Computed values

## bare Ir(111), ordered monolayer of the carboxylic acid C13H23F3O2 (R-COOH → RCOO* + ½ H2, R = 12,12,12-trifluorododecyl), 4.49 molecules per nm², 2 per cell
optB88-vdW on rev-vdW-DF2 geometries results
remark: not checked against measurements; noisy by about 0.05 eV
work function of the uncoated surface: 5.77 eV

## Mn substituting for Al at the coincidence interface of NiAl(110) with two sheets of graphene, one solute atom in 1.04 nm², cells matched 9:20 at the surfaces, in-plane twist 30°, graphene strains 0.8% and -1.2%
r2SCAN+rVV10 results
remark: not checked against measurements; an idealized interface, with no sites tried inside the graphene
segregation energy from a substitutional site in bulk NiAl (negative if bound) (most stable site): 0.04 eV

## amorphous In-Ga-Zn oxide (In:Ga:Zn = 1:2:1), O atom (neighbours Ga at 1.85 Å (which has 4 O), Zn at 1.91 Å (4 O), In at 2.18 Å (6 O)), defect-free, quenched sample 8, 1 eV broadening, energy scale calibrated to ZnO's measured peak
r2SCAN with a full core hole results
remark: not checked against measurements; a learned potential made the glass
peak cross-section of the O K-edge absorption (1st of 3 peaks): 1.20 Mb
peak cross-section of the O K-edge absorption (2nd of 3 peaks): 0.98 Mb
peak cross-section of the O K-edge absorption (3rd of 3 peaks): 0.49 Mb

## bare Co(0001), Co atom (in C11H10Co2O5; bonded to 4 C, and to 4 Co of the surface) of the adsorbed product of the step CCTBA → CO* + C11H10Co2O5* (CCTBA dissociates at its Co-C bond), coverage 1.19 per nm²
RPBE ΔSCF on r2SCAN+rVV10 geometries results
remark: its lab check passed, but had no case like this; its calibration, in a metal, may not carry over; the product may have lower forms; about the mean of a spin-split line; less sure for a transition metal in a compound
core-level Co 2p3/2 binding energy (from the Fermi level, calibrated to one measured line): 779.00 eV

## 2H-stacked WSe2 (P63/mmc) in which chlorine substitutes for 1.56% of the selenium atoms (impurity density 5.0×10²⁰ cm⁻³), non-SOC calculation, bulk layered phase, ordered array of charge-neutral dopants, undoped lattice constants from r2SCAN+rVV10
r2SCAN on r2SCAN+rVV10 geometries results
remark: not checked against measurements
shift of the valence band edge on doping (aligned at the host's cores): -0.022 eV
spectral weight kept by the valence band edge: 99 %
share of the valence band edge on Cl: 0.1 %
shift of the conduction band edge on doping (aligned at the host's cores): -0.056 eV
spectral weight kept by the conduction band edge: 93 %
share of the conduction band edge on Cl: 2.1 %

## gas-phase ligand exchange between RuH(O)F3 and BH3 to form RuH2(O)F2 and BH2F
transition-state theory with Eckart tunneling on PW6B95-D3(BJ)//ωB97X-D3(BJ) results
remark: not checked against measurements; a species has a lower, rearranged form; overstated, as the saddle lies below the reactants
log10 of the rate constant in cm³ molecule⁻¹ s⁻¹ (100 °C, high-pressure limit): -11.4
log10 of the rate constant in cm³ molecule⁻¹ s⁻¹ (200 °C, high-pressure limit): -11.6
log10 of the rate constant in cm³ molecule⁻¹ s⁻¹ (300 °C, high-pressure limit): -11.8
log10 of the rate constant in cm³ molecule⁻¹ s⁻¹ (400 °C, high-pressure limit): -11.8

## the gas-phase ligand exchange BBr3 + Al(N(CH3)2)3 → BBr2N(CH3)2 + Al(N(CH3)2)2Br
ωB97X-D3(BJ) results
reaction entropy at 298 K and 1 bar: 18.2 J/(mol K)
zero-point contribution to the reaction enthalpy: 6.4 kJ/mol

## diamond cubic Si, Ga_{Si}-Pt_{Si} pair, most stable configuration of each charge state
r²SCAN results
relaxation volume (charge +1, Fermi level at the valence band top): 1.7 Å³
relaxation volume (charge +1, Fermi level at the conduction band bottom): -1.1 Å³
slope of the formation energy with tensile biaxial strain in the (001) plane (charge +1, Fermi level at the valence band top): -13 meV/%
slope of the formation energy with tensile strain under uniaxial stress along [110] (charge +1, Fermi level at the valence band top, minimum over orientations): -12 meV/%
slope of the formation energy with tensile strain under uniaxial stress along [110] (charge +1, Fermi level at the valence band top, maximum over orientations): -1 meV/%

## first transition state in the aqueous cleavage of the Si-N bond of Si(OSi(OH)3)(OH)2-NHSiH3 (a cluster model of nitride with silica on it) by H2F3⁻, 3 further explicit waters, etchant at 1 mol/L, associative path; at this point: Si-F forms
B3LYP-D4/C-PCM results
Si-N distance (bond to the leaving group): 1.844 Å
magnitude of the imaginary frequency: 136 cm-1
Si-F distance (forming bond): 2.465 Å
angle between the forming bond and the bond to the leaving group: 171 degrees

## zinc-blende GaP, Mg_{Ga}-H_{i} pair, charge 0, atom: P with 3 Ga at 2.32 to 2.34 Å and 1 Mg at 2.39 Å, 2.4 Å from the defect
r2SCAN ΔSCF results
remark: such values missed their lab check, which had only other elements; one k-point can split like atoms by about 0.3 eV
core-level P 2p binding-energy shift (relative to the perfect crystal): -0.48 eV
initial-state part of the P 2p shift (relative to the perfect crystal): -0.59 eV
final-state (screening) part of the P 2p shift (relative to the perfect crystal): 0.11 eV

## WN [Pm-3m, No. 221], Sb_{i} diffusion
RPBE on r2SCAN geometries results
remark: not checked against measurements
migration barrier (in all three dimensions): 4.34 eV
solution energy at the highest saddle (against bulk Sb): 10.00 eV
energy of the true interstitial above the lowest form, where it takes a host atom's site: 0.61 eV
migration barrier as a true interstitial, never resting on a host atom's site: 3.73 eV

## elementary step Nb(CH3)3Cl2* → Nb(CH2)(CH3)2Cl2* + H* on the Si termination of NbSi2(10-12) at 7.8 nm⁻² Cl precoverage, simulation cell of 1.53 nm² in the surface plane
rev-vdW-DF2 results
remark: the layer has a lower arrangement that the search missed; the surface itself rearranges; the layer rearranges into a higher form than its reference, and a lower one may exist
C-H distance in the transition state (breaking bond): 1.85 Å
magnitude of the transition state's imaginary frequency (rigid slab): 309 cm-1
net Bader charge on the adsorbate in the transition state: -1.36 e
zero-point correction to the forward barrier: -0.02 eV

## amorphous In-Ga-Zn-O (In:Ga:Zn = 2:1:3), O atom (bonded to 3 In; 2.97 Å from the defect) at an O vacancy (charge +2; the missing O was bonded to 3 In and 1 Zn; nearest metals In at 2.1 Å, In at 2.4 Å, In at 2.7 Å, Zn at 2.8 Å and Zn at 3.4 Å)
HSE06 on r2SCAN geometries results
remark: such values missed their lab check; a learned potential made the glass; includes a lasting rearrangement of the glass
quadrupole coupling C_Q of ¹⁷O: 5.00 MHz

## C diffusion along the Σ17 (530)[001] symmetric tilt grain boundary in bcc Mo
GGA-PBEsol results
remark: the same calculation in r2SCAN missed its lab check
segregation energy from its most stable site in bulk Mo (negative if bound): -2.22 eV

## β-Si3N4(0001) covered with NH2 (6.0 nm⁻²) and NH (6.0 nm⁻²), band of the symmetric N-H stretch of NH2 bonded to Si (one mode per cell) at the reacting site after the step N-H* + Hf(NEtMe)4 → N-Hf(NEtMe)3* + HNEtMe, cell covering 1.5 square nanometres
r2SCAN+rVV10 results
remark: not checked against measurements; the product may have lower forms
infrared intensity (per cell, field normal to the surface): 0.8 km/mol

## gas-phase ligand exchange between NbH2Cl3 and SiH4 to form NbH3Cl2 and SiH3Cl
transition-state theory with Eckart tunneling on ωB97M-V//ωB97X-D3(BJ) results
remark: not checked against measurements; a lower saddle may exist
log10 of the rate constant in cm³ molecule⁻¹ s⁻¹ (100 °C, high-pressure limit): -24.9
log10 of the rate constant in cm³ molecule⁻¹ s⁻¹ (200 °C, high-pressure limit): -22.6
log10 of the rate constant in cm³ molecule⁻¹ s⁻¹ (300 °C, high-pressure limit): -21.1
log10 of the rate constant in cm³ molecule⁻¹ s⁻¹ (400 °C, high-pressure limit): -20.0

## perovskite BaZrO3 with 1 Zr replaced by Nb and 1 O by N in a supercell of 8 formula units, lowest-energy config. found, stress = 0, SG P4, pseudocubic a ≤ b ≤ c
r2SCAN+rVV10 results
remark: not checked against measurements
lattice constant a: 4.178 Å
lattice constant b: 4.178 Å
lattice constant c: 4.202 Å
volume per formula unit: 73.36 Å³
mean bond angle at the anions that join octahedra: 177.2 degrees

## single interstitial Pt atom in a-Pd80Si20, starting positions at the largest voids, after relaxation, mean over sites
r²SCAN results
remark: not checked against measurements; a learned potential made the glass
solution energy (against bulk Pt): 0.43 eV

## Ru [P63/mmc, No. 194], Cu randomly substituted for Ru, 3.1 defects per 100 lattice sites
GGA-PBEsol results
density: 12.6 g/cm³
volume change from the perfect crystal with as many sites (uncertain by 0.5 points or more): -0.3 %

## SiO2 on Si(110), O atom (bonded to 2 Si at 1.61 to 1.65 Å with an angle of 145°; 4.0 Å from the defect's centre; 0.4 Å into the amorphous SiO2 from the interface) at interstitial O (charge 0; 2.0 Å into the Si from the interface) in a stack
r2SCAN ΔSCF on HSE06 geometries results
remark: atoms' shifts narrowly missed their lab check; one small model of the interface
core-level O 1s binding-energy shift (relative to the same atom without the defect): 0.09 eV

## Zn2SnO4 (P4122) with Si/(Si+Sn) = 6.25% (7.7×10²⁰ cm⁻³), periodic charge-neutral doping, pristine r2SCAN lattice constants
r²SCAN results
remark: not checked against measurements
mean linear lattice strain if the cell were freed: -0.350 %
lattice strain along c if the cell were freed: -0.377 %
lattice strain perpendicular to c if the cell were freed: -0.336 %
linear lattice strain per dopant density: -4.53 Å³
computed change in the band gap from the dopants' lattice strain alone: 0.044 eV

## MgO [Fm-3m], B on Mg's site next to F on O's site, charge +1, spin 1/2, about Cs symmetry, nucleus: Mg with 6 O at 2.04 to 2.11 Å and 1 B at 2.54 Å, 2.54 Å from the atom with the most spin, mean of 2 alike
DD-PBE0 on HSE06 geometries results
remark: the isotropic part lacks core polarization
isotropic ²⁵Mg hyperfine coupling a: -3.32 MHz
axial ²⁵Mg hyperfine coupling b (A∥ = a + 2b): -0.16 MHz

## amorphous ternary oxide containing gallium and zinc in a mole ratio of 2 to 1, O atom (neighbours Ga at 1.81 Å (which has 3 O), Zn at 1.92 Å (4 O), Zn at 1.95 Å (4 O); 2.14 Å from the defect) at an O vacancy (charge +1; the missing O was bonded to 2 Ga and 1 Zn; nearest metals Ga at 1.7 Å, Ga at 1.8 Å, Zn at 2.1 Å, Zn at 3.1 Å and Ga at 3.3 Å)
r²SCAN results
remark: not checked against measurements; a learned potential made the glass; this form is never the stable one in HSE06
isotropic ¹⁷O hyperfine coupling: -65.6 MHz
principal ¹⁷O hyperfine value (smallest in size): -49.3 MHz
principal ¹⁷O hyperfine value (middle in size): -49.8 MHz
principal ¹⁷O hyperfine value (largest in size): -97.8 MHz

## Mo(N(CH3)2)4 adsorbed on Si-terminated tetragonal MoSi2(112) precovered with 4.8 CH3 per nm², 1.65 nm² of surface per periodic cell
r2SCAN+rVV10//rev-vdW-DF2 results
remark: the same calculation in rev-vdW-DF2 missed its lab check on clean surfaces
adsorption energy (negative if bound): -0.87 eV